Compound & Symmetry & Functional & Electrical resistivity of a square nanowire 8 nm wide at 300 K [uOhm cm] \\
\hline
YPt5P & P4/mmm & PBEsol & 48.1 \\
NaTaWB₆ & R3m & PBEsol & 47.9 \\
Cu₂Al₃ & P3̄m1 & PBEsol & 24.2 \\
MgHf & P4/nmm & PBEsol & 30.5 \\
fluorite-type LuH₂ & - & PBEsol & 21.3 \\
Os₂VGa & Fm3̄m & PBEsol & 51.0 \\
LaOsN2 & P4/mmm & PBEsol & 10.7 \\
Ca₂Pd₃Zn & R3̄m & PBEsol & 22.0 \\
LiYSbAs & P4/nmm & PBEsol & 50.8 \\
NaIr₂Si₂ & I4/mmm & PBEsol & 43.8 \\
Ru4CuGa3 & Im-3m & PBEsol & 20.4 \\
Sc2InC & P63/mmc & PBEsol & 33.1 \\
LaGa₄ & I4/mmm & PBEsol & 32.8 \\
AuCdSn & F4̄3m & PBEsol & 21.7 \\
Th₃TlN & Pm3̄m & PBEsol & 34.5 \\
epsilon-NiIn & - & PBEsol & 8.5 \\
L12 ZrIr₃ & Pm3̄m & PBEsol & 21.1 \\
NbAu₂ & P6/mmm & PBEsol & 12.0 \\
Li₂PdGe₂ & I4₁/amd & PBEsol & 25.9 \\
CaPd₆Pb & Fm3̄m & PBEsol & 43.6 \\
MoP₂ & Cmc2₁ & PBEsol & 68.7 \\
PbThTe & P4/nmm & PBEsol & 32.5 \\
Sc₃AlN & Pm3̄m & PBEsol & 50.5 \\
RbIr₄Si₃ & P4/mmm & PBEsol & 27.1 \\